Crystal & Symmetry & Functional & Volume per atom [A^3/atom] \\
\hline
Al3 In1 Mg2 O8 & Cm & optB88-vdW & 9.7 \\